Simulation summary

Q: What does DFT (r2SCAN) give for an O vacancy near the interface of orthorhombic HfO2(100) on amorphous Al2O3 (0.1 Å into the amorphous Al2O3 from interface 2, at a site bonded to 2 Al + 2 Hf) (remark: one site in one model; a metastable level in HSE06; a lower structure may be missing; the same calculation in HSE06 missed its lab check)?
A: The trap level E_t(+2/+1) referenced to E_V of orthorhombic HfO2 is 3.58 eV.

Task: estimate the TASK result for an O vacancy with added Cl near the interface of orthorhombic HfO2(100) on amorphous SiO2 (0.3 Å from interface 1, on the orthorhombic HfO2 side) (remark: one site in one model; a metastable level in HSE06; the passivant doesn't stay bonded at the defect; includes a wider rearrangement of the stack; its depth differs with its charge; the same calculation in HSE06 missed its lab check).
Answer: trap level E_t(+3/+2) referenced to E_V of orthorhombic HfO2 1.86 eV